Computed values

- a free-standing (010) film of 3 cation layers cut from θ (C2/m) Al2O3, indexed on a 11.8 × 2.9 × 5.6 Å cell, bare: HSE06 on r2SCAN+rVV10 geometries (remark: not checked against measurements) energy of the crystal that it was cut from relative to the bulk α (corundum, R-3c) phase 44.9 meV per cation